* InGaZnO4 in P2/m, vacancy of Zn, Ga and Zn ordered in rows, charge +1, spin 1/2, about C1 symmetry, nucleus: In with 6 O at 2.15 to 2.23 Å, 4.69 Å from the atom with the most spin: PBEsol on HSE06 geometries (remark: the state is in doubt) ¹¹⁵In nuclear quadrupole coupling constant 187 MHz, local spin population from Voronoi analysis 0.000 electrons
* bixbyite In2O3 in Ia-3, Na_In defect, charge -1, spin 1/2, on the In site with 6 O at a mean 2.18 Å, about C1 symmetry, nucleus: In with 6 O at 2.08 to 2.40 Å, 2.4 Å from the atom with the most spin: DD-PBE0 on HSE06 geometries (remark: this charge is never the stable one) ¹¹⁵In nuclear quadrupole coupling constant 129 MHz, local spin population from Voronoi analysis -0.006 electrons